Li3FeN2 (space group Ibam), +5.4% shear strain between [001] and [100]
functional: RPBE
computed band gap: 0.00 eV